[HSE06 + spin-orbit coupling] YBi2O4Cl (space group P4/mmm), conduction electrons: Seebeck coefficient at 600 K (doping 1e+18 per cm³) = -439 μV/K, Seebeck coefficient at 600 K (doping 1e+19 per cm³) = -246 μV/K, Seebeck coefficient at 600 K (doping 1e+20 per cm³) = -90 μV/K
[r²SCAN + spin-orbit coupling] DyAs (space group Fm-3m), holes (remark: The undoped crystal's own electrons and holes change the coefficient by 10 μV/K or more up to 10²⁰ per cm³ at 300 K, up to 10²¹ at 600 K and up to 10²¹ at 900 K, and the second set's often at heavier doping and lower temperature too. Those values, of which some even have their sign reversed, hang on the overlap, and on giving electrons and holes the same relaxation time. r2SCAN can close a real gap. In the DFT code and without spin-orbit coupling, HSE06 gives these bands no gap): Seebeck coefficient at 600 K (doping 1e+18 per cm³) = -14 μV/K, Seebeck coefficient at 600 K (doping 1e+19 per cm³) = -14 μV/K, Seebeck coefficient at 600 K (doping 1e+20 per cm³) = -11 μV/K, Seebeck coefficient at 600 K (doping 1e+21 per cm³) = 21 μV/K
[r²SCAN + spin-orbit coupling] beta-CaAlF5, conduction electrons: Seebeck coefficient at 600 K (doping 1e+18 per cm³) = -511 μV/K, Seebeck coefficient at 600 K (doping 1e+19 per cm³) = -314 μV/K, Seebeck coefficient at 600 K (doping 1e+20 per cm³) = -137 μV/K
[r²SCAN + spin-orbit coupling] cubic AlN (space group F-43m), conduction electrons: Seebeck coefficient at 600 K (doping 1e+18 per cm³) = -554 μV/K, Seebeck coefficient at 600 K (doping 1e+19 per cm³) = -357 μV/K, Seebeck coefficient at 600 K (doping 1e+20 per cm³) = -172 μV/K, Seebeck coefficient at 600 K (doping 1e+21 per cm³) = -49 μV/K
[r²SCAN + spin-orbit coupling] AgGa5Te8 (space group C2), hole transport (remark: The undoped crystal's own electrons and holes change the coefficient by 10 μV/K or more up to 10¹⁸ per cm³ at 300 K, up to 10¹⁹ at 600 K and up to 10²⁰ at 900 K, and the second set's often at heavier doping and lower temperature too. Those values, of which some even have their sign reversed, hang on the gap, and on giving electrons and holes the same relaxation time. r2SCAN usually makes a gap too narrow. HSE06 gives these bands a gap of 0.56 eV): Seebeck coefficient at 600 K (doping 1e+18 per cm³) = -76 μV/K, Seebeck coefficient at 600 K (doping 1e+19 per cm³) = 271 μV/K, Seebeck coefficient at 600 K (doping 1e+20 per cm³) = 198 μV/K, Seebeck coefficient at 600 K (doping 1e+21 per cm³) = 60 μV/K
[r²SCAN + spin-orbit coupling] AgAlGe2O6 (space group C2/c), conduction electrons: Seebeck coefficient at 600 K (doping 1e+18 per cm³) = -470 μV/K, Seebeck coefficient at 600 K (doping 1e+19 per cm³) = -275 μV/K, Seebeck coefficient at 600 K (doping 1e+20 per cm³) = -108 μV/K
[HSE06 + spin-orbit coupling] CaC4O4 (space group I41/amd), hole transport (remark: The holes are so heavy that they may hop rather than move in bands, which the calculation assumes): Seebeck coefficient at 600 K (doping 1e+18 per cm³) = 828 μV/K, Seebeck coefficient at 600 K (doping 1e+19 per cm³) = 629 μV/K, Seebeck coefficient at 600 K (doping 1e+20 per cm³) = 431 μV/K, Seebeck coefficient at 600 K (doping 1e+21 per cm³) = 231 μV/K
[r²SCAN + spin-orbit coupling] K2LiVO4 (space group C2/m), holes (remark: The holes are so heavy that they may hop rather than move in bands, which the calculation assumes): Seebeck coefficient at 600 K (doping 1e+18 per cm³) = 858 μV/K, Seebeck coefficient at 600 K (doping 1e+19 per cm³) = 660 μV/K, Seebeck coefficient at 600 K (doping 1e+20 per cm³) = 462 μV/K, Seebeck coefficient at 600 K (doping 1e+21 per cm³) = 269 μV/K
[r²SCAN + spin-orbit coupling] AgCdGaTe3 (space group Cm), hole transport (remark: The undoped crystal's own electrons and holes change the coefficient by 10 μV/K or more up to 10¹⁹ per cm³ at 600 K and up to 10¹⁹ at 900 K, and the second set's often at heavier doping and lower temperature too. Those values, of which some even have their sign reversed, hang on the gap, and on giving electrons and holes the same relaxation time. r2SCAN usually makes a gap too narrow. HSE06 gives these bands a gap of 0.61 eV): Seebeck coefficient at 600 K (doping 1e+18 per cm³) = 27 μV/K, Seebeck coefficient at 600 K (doping 1e+19 per cm³) = 321 μV/K, Seebeck coefficient at 600 K (doping 1e+20 per cm³) = 176 μV/K, Seebeck coefficient at 600 K (doping 1e+21 per cm³) = 48 μV/K
[r²SCAN + spin-orbit coupling] 2-MnP4, conduction electrons (remark: The undoped crystal's own electrons and holes change the coefficient by 10 μV/K or more up to 10¹⁸ per cm³ at 600 K and up to 10¹⁹ at 900 K, and the second set's often at heavier doping and lower temperature too. Those values hang on the gap, and on giving electrons and holes the same relaxation time. r2SCAN usually makes a gap too narrow. HSE06 gives these bands a gap of 1.52 eV): Seebeck coefficient at 600 K (doping 1e+18 per cm³) = -530 μV/K, Seebeck coefficient at 600 K (doping 1e+19 per cm³) = -517 μV/K, Seebeck coefficient at 600 K (doping 1e+20 per cm³) = -328 μV/K, Seebeck coefficient at 600 K (doping 1e+21 per cm³) = -158 μV/K
[HSE06 + spin-orbit coupling] Bi(SeO3)Cl (space group P212121), conduction electrons: Seebeck coefficient at 600 K (doping 1e+18 per cm³) = -723 μV/K, Seebeck coefficient at 600 K (doping 1e+19 per cm³) = -525 μV/K, Seebeck coefficient at 600 K (doping 1e+20 per cm³) = -329 μV/K, Seebeck coefficient at 600 K (doping 1e+21 per cm³) = -144 μV/K
[HSE06 + spin-orbit coupling] CsHS2O7 (space group P-1), hole transport (remark: The holes are so heavy that they may hop rather than move in bands, which the calculation assumes): Seebeck coefficient at 600 K (doping 1e+18 per cm³) = 782 μV/K, Seebeck coefficient at 600 K (doping 1e+19 per cm³) = 584 μV/K, Seebeck coefficient at 600 K (doping 1e+20 per cm³) = 385 μV/K, Seebeck coefficient at 600 K (doping 1e+21 per cm³) = 182 μV/K